tetragonal AlYN$_2$ in P4/mmm by DFT (PBEsol) → D$_{calc}$ 5.004 g/cc, mean nearest-neighbor separation 2.277 Å, unit-cell edge length a 3.239 Å, unit-cell edge length c 4.553 Å, mean bond length between the Al site and its 6 nearest neighbours 2.286 Å
tetragonal ordered Zr$_{0.75}$Hf$_{0.25}$O$_2$ in I$\bar{4}$2m by DFT (PBE) → D$_{calc}$ 7.000 g/cc, mean nearest-neighbor separation 2.072 Å, unit-cell edge length a 5.111 Å, unit-cell edge length c 10.54 Å
tetragonal InAuSi in I4mm by rev-vdW-DF2 → D$_{calc}$ 9.428 g/cc, mean nearest-neighbor separation 2.827 Å, unit-cell edge length a 3.186 Å, mean bond length between the Au site and its 4 nearest neighbours 2.673 Å
hexagonal InIrTh in P$\bar{6}$2m by DFT (r2SCAN) → D$_{calc}$ 13.14 g/cc, mean nearest-neighbor separation 2.903 Å, unit-cell edge length a 7.644 Å, unit-cell edge length c 4.039 Å, mean bond length between the In site and its 12 nearest neighbours 3.182 Å
MnNiH4 in Cmmm by DFT (PBE) → D$_{calc}$ 4.724 g/cc, mean nearest-neighbor separation 1.677 Å, unit-cell edge length a 5.562 Å, unit-cell parameter b 5.581 Å, unit-cell edge length c 2.665 Å, mean bond length between the H site and its 3 nearest neighbours 1.710 Å
monoclinic ordered AlP$_{0.75}$As$_{0.25}$ in Cm by DFT (PBEsol) → D$_{calc}$ 2.723 g/cc, mean nearest-neighbor separation 2.376 Å, unit-cell edge length a 12.94 Å, unit-cell parameter b 3.906 Å, unit-cell edge length c 6.758 Å, conventional unit cell angle β 100.1 °
Re3MoO12 in Im-3m by DFT (PBE) → D$_{calc}$ 6.409 g/cc, mean nearest-neighbor separation 1.893 Å, unit-cell edge length a 7.598 Å, mean bond length between the Re site and its 6 nearest neighbours 1.895 Å
CdFeO2 in P4/mmm by rev-vdW-DF2 → D$_{calc}$ 7.077 g/cc, mean nearest-neighbor separation 2.070 Å, unit-cell edge length a 3.860 Å, unit-cell edge length c 3.154 Å, mean bond length between the Fe site and its 4 nearest neighbours 1.930 Å